{"formula": "tetragonal NaLiTe", "sg": "P4/nmm, No. 129", "xc": "r2SCAN+rVV10", "ΔEf [eV atom⁻¹]": -1.16}
{"formula": "SbSeCl", "sg": "P3m1", "xc": "GW (G0W0@PBE)", "theoretical minimum vertical band gap [eV]": 1.508}
{"formula": "(1 0 0) orthorhombic Ag2GeSSe2 surface", "sg": "Cmc21, No. 36", "case": "6.1 Å thick film", "xc": "HSE06", "mean nearest-neighbour distance [Å]": 2.408, "height difference between the highest and lowest nuclei in the film [Å]": 4.085, "separation of the closest pair of atoms [Å]": 2.303}
{"formula": "Ag2CuSbSe4", "sg": "I-42m", "case": "(100) surface, 5.7 Å film", "xc": "r2SCAN", "N(E) within ~0.2 eV of EF [states/eV per atom]": 0.487}
{"formula": "tetragonal Y2AgSn", "sg": "P4/mmm, No. 123", "case": "neutral missing Y atom (v_Y), calculated in a cell of 32 atoms", "xc": "WC", "N(E) within ~0.4 eV of EF [states/eV per atom]": 0.742}
{"formula": "rhombohedral magnesium orthovanadate", "sg": "R-3m, No. 166", "case": "S incorporated on the O sublattice (S_O) (3-fold site), 1/32 substitution", "experimental value": "undoped Mg3V2O8 (Cmce): optical gap 3.85 eV (fundamental absorption boundary, optical absorption)", "xc": "optB88-vdW", "theoretical largest gap near EF [eV]": 2.274, "theoretical gap between the highest occupied and lowest unoccupied levels [eV]": 2.274}
{"formula": "tetragonal TiPt2Al", "sg": "P4/mmm, No. 123", "xc": "r2SCAN", "ΔEf [eV atom⁻¹]": -1.03}
{"formula": "Cd2ZnS2Te", "sg": "P3m1", "case": "(11-20) surface, 10.4 Å film", "xc": "Stillinger-Weber (force field)", "surface energy γ [J m-2]": 0.68}
{"formula": "rhombohedral BaNiGe2", "sg": "R-3m, No. 166", "xc": "MACE-MPA-0 (machine-learned potential)", "modulus of rigidity (Hill average) [GPa]": 31.61, "isotropic Young's modulus in the Voigt–Reuss–Hill (VRH) scheme [GPa]": 80.99, "C11 [GPa]": 120.6, "C12 [GPa]": 41.92, "C13 [GPa]": 35.30, "C33 [GPa]": 94.38}
{"formula": "tetragonal CaRuC", "sg": "P4/nmm, No. 129", "xc": "PET-MAD-S 1.6 (machine-learned potential)", "K0 [GPa]": 72}
{"formula": "tetragonal Mg2CuGaSe4", "sg": "I-42m, No. 121", "case": "S incorporated on the Se sublattice (S_Se), 1/20 substitution", "xc": "r2SCAN", "substitutional energy [eV]": -0.32}
{"formula": "Nb6IrSn", "sg": "Pm-3", "case": "Pb substituting for Sn, 1 in 4", "xc": "LDA", "N(E) within ~0.4 eV of EF [states/eV per atom]": 1.060}
{"formula": "tetragonal Hf4CN3", "sg": "P4/mmm, No. 123", "xc": "r2SCAN", "ΔEf [eV atom⁻¹]": -1.74}
{"formula": "(1 1 0) tetragonal Fe2Al surface", "sg": "I41/amd, No. 141", "case": "3.8 Å thick film", "xc": "PBEsol", "remark": "doubtful", "spin polarization near the Fermi level [%]": -44.51}
{"formula": "cubic SrMgRh4", "sg": "F-43m, No. 216", "case": "neutral missing Sr atom (v_Sr), calculated in a cell of 24 atoms", "xc": "LDA", "N(E) within ~0.4 eV of EF [states/eV per atom]": 1.250}
{"formula": "Ag5Cu3", "sg": "P4/mmm", "case": "Li substituting for Ag (site 2 of 3), 1 in 20", "xc": "r2SCAN", "N(E) within ~0.4 eV of EF [states/eV per atom]": 0.283}
{"formula": "orthorhombic Si2Se", "sg": "Cmcm, No. 63", "case": "2D slab, 2L", "xc": "HSEsol", "theoretical electronic band gap [eV]": 0.54}
{"formula": "(10-10) hexagonal cobalt monoxide surface", "sg": "P63mc, No. 186", "case": "7.0 Å thick film", "xc": "PBEsol+SOC", "remark": "not the ground state", "magnetic moment [Bohr magnetons per atom]": 1.18}
{"formula": "tetragonal Ti2WAl", "sg": "P4/mmm, No. 123", "case": "neutral Al-on-W antisite defect (Al_W), calculated in a cell of 32 atoms", "xc": "PBEsol", "N(E) within ~0.4 eV of EF [states/eV per atom]": 0.647}
{"formula": "trigonal zinc telluride", "sg": "P-3m1, No. 164", "case": "neutral H interstitial (H_i), Zn-rich limit, 36-atom supercell", "xc": "PET-MAD-S 1.6 (machine-learned potential)", "remark": "doubtful: it includes the strain energy of another functional's geometry", "formation energy E_f [eV]": 0.87}
{"formula": "(1 1 0) tetragonal RuNi4 surface", "sg": "I4/m, No. 87", "case": "4.0 Å thick film", "xc": "PBEsol", "N(E) within ~0.2 eV of EF [states/eV per atom]": 2.086}
{"formula": "tetragonal MgLa2Sn9", "sg": "P4/mmm, No. 123", "case": "neutral missing La atom (v_La), calculated in a cell of 24 atoms", "xc": "r2SCAN", "average outward relaxation of the first-neighbor shell around the defect [Å]": -0.158, "maximum displacement of a host atom from its unrelaxed position [Å]": 0.435}
{"formula": "YBiO3", "sg": "C2/c", "case": "Zn substituting for Bi, 1 in 8", "xc": "PBEsol", "net spin magnetic moment per cell [Bohr magnetons]": 1, "maximum spin magnetic moment on a single atom [Bohr magnetons]": 0.246}
{"formula": "tetragonal FeCo2Pt", "sg": "P4mm, No. 99", "xc": "PET-OMat-S (machine-learned potential)", "K0 [GPa]": 182}